DFT results

CuSnIrS4 (space group Imma), (101) surface, ending in Cu over 2 S, from the bulk band edges by DFT-HSE06 -> EA 4.89 eV
PbZrO3 (space group Cm), (010) surface, ending in O over O and 2 Zr, from the bulk band edges by DFT-r2SCAN -> EA 2.56 eV